Calculated properties

[r2SCAN meta-GGA] CsScTe2 in P63/mmc, no. 194: formation energy = -1.48 eV/atom
[optB88-vdW] CdBr2 in Fm-3m, no. 225 (remark: doubtful: it includes the strain energy of another functional's geometry): formation energy = -0.87 eV/atom; vs measured: CdBr2 (hexagonal): formation enthalpy = -316 kJ/mol (298 K)
[DFT-LDA] Li3Au4Zn in P4/mmm, no. 123 (remark: doubtful: it includes the strain energy of another functional's geometry): formation energy = -0.48 eV/atom
[PET-OMat-S (machine-learned potential)] Ta3W6Nb2Mo in Immm: formation energy = -0.07 eV/atom